Computed values

Ba4PBiS (space group I4mm)
functional: ωB97X
computed minimum direct band gap: 4.798 eV

LaAlS3 (space group R-3c), +3% uniaxial strain along [1-100], other dimensions held
functional: mBEEF
remark: doubtful: the cells may differ in a second way, such as a distortion that only some of them made, so their differences needn't come from the stated change
computed minimum direct band gap: 1.824 eV